Computed values

Task: estimate the r2SCAN result for cubic V$_3$Ga$_2$N (P4$_1$32, no. 213).
Answer: formation enthalpy -0.69 eV per atom

Q: What does r2SCAN give for monoclinic Sc$_4$SnTe$_4$ (C2/m, no. 12)?
A: The formation enthalpy is -1.26 eV per atom.

Task: estimate the r2SCAN result for monoclinic Ho$_2$GaSi (P2$_1$/m, no. 11).
Answer: formation enthalpy -0.85 eV per atom

Q: What does HSE06 give for triclinic Sr$_{14}$Nb$_6$O$_{29}$ (P1, no. 1) (spin-unpolarized)?
A: The formation enthalpy is -2.97 eV per atom.

Q: What does optB86b-vdW give for trigonal InSiSe$_3$ (P$\bar{3}$1m, no. 162)?
A: The formation enthalpy is -0.48 eV per atom.

Q: What does r2SCAN give for Zr4Si3Sb5 (P-42m)?
A: The formation enthalpy is -0.63 eV per atom.

Task: estimate the r2SCAN result for monoclinic Mn$_4$FeGa (C2/m, no. 12).
Answer: formation enthalpy -0.11 eV per atom

Task: estimate the r2SCAN result for MnP2 (Pnnm).
Answer: formation enthalpy -0.40 eV per atom

Q: What does r2SCAN give for tetragonal Fe$_2$Co$_2$Al$_7$ (I4/mmm, no. 139)?
A: The formation enthalpy is -0.34 eV per atom.

Q: What does r2SCAN give for RbGa7 (R-3m)?
A: The formation enthalpy is -0.15 eV per atom.

Q: What does r2SCAN give for monoclinic Zr$_{24}$W$_7$N$_{48}$Te (Cm, no. 8)?
A: The formation enthalpy is -1.36 eV per atom.

Task: estimate the r2SCAN result for orthorhombic LaPd$_2$Ge (Pnma, no. 62).
Answer: formation enthalpy -0.91 eV per atom

Q: What does r2SCAN give for 4H-silver (P6$_3$/mmc, no. 194)?
A: The formation enthalpy is 0.00 eV per atom.

Task: estimate the r2SCAN result for LaCu3Se3 (P-31m).
Answer: formation enthalpy -0.91 eV per atom

Q: What does r2SCAN give for trigonal Sr$_2$Ag$_6$In (P$\bar{3}$m1, no. 164)?
A: The formation enthalpy is -0.24 eV per atom.

Q: What does r²SCANh give for triclinic Ca$_7$SnTa$_{12}$O$_{38}$ (P1, no. 1) (spin-unpolarized)?
A: The formation enthalpy is -3.11 eV per atom.